* face-centered cubic Au(111) slab, 14.4 Å slab: DFT-PBE average distance from each atom to its closest neighbor 2.950 Å, slab thickness between the outermost nuclei 12.11 Å, minimum distance between any two atoms 2.949 Å
* chalcopyrite AgInTe2(110) slab, 9.3 Å slab: DFT-r2SCAN CBM depth below vacuum 4.1 eV